crystal & space group & system & method & WF [eV] \\
\hline
Ni3Sb2As2 & P2_1/c & (010) facet, slab thickness = 9.5 Å & BEEF-vdW & 4.83 \\
VTa2NbC4 & R3m & (11-20) facet, slab thickness = 4.6 Å & GGA-PBEsol & 4.19 \\
WVS4 & Cm & sheet, layer count 1 & r2SCAN+D3(BJ) & 5.97 \\
In2Te & Cmcm & (010) facet, slab thickness = 6.5 Å & r2SCAN+SOC & 4.53 \\
CuClI & P-1 & (100) facet, slab thickness = 16.2 Å & r2SCAN meta-GGA & 6.24 \\
NiSnSb & R-3m & (0001) facet, slab thickness = 14.1 Å & r2SCAN+rVV10 & 4.65 \\
MgPtAs & F-43m & (110) facet, slab thickness = 10.7 Å & r2SCAN meta-GGA & 4.34 \\
Cu4MnSe4 & I-42m & (001) surface, 16.7 Å film & BLYP & 4.14 \\